crystal; system; theory; remark; lower limit of log_10[R_uptake(W(110))/R_uptake(SiO2)] at 350 °C; upper limit of log10 of the uptake rate on W(110) over that on SiO2 at 350 °C
bare W(110) versus amorphous SiO2 with 4.1 OH per nm²; "initial uptake of (cyclopentadienyl)tris(dimethylamido)hafnium after the inhibitor 2,2,6,6-tetramethyl-3,5-heptanedione (enol) (100 Pa; a layer with a one-molecule gap in each cell wherever it stays), precursor at 10 Pa"; transition-state theory on r2SCAN+rVV10 (no better than guessing on published processes); "this method missed its lab check on sticking probabilities; first steps on ideal surfaces, not a film's selectivity; one patch of a glass that a learned potential made; the limits are for a further step that takes 1 s or no time; the slab has a lower form; this approach missed its lab check on selectivity; uptake on SiO2 is rough; uptake on W(110) may be too high"; 0.0; 1.8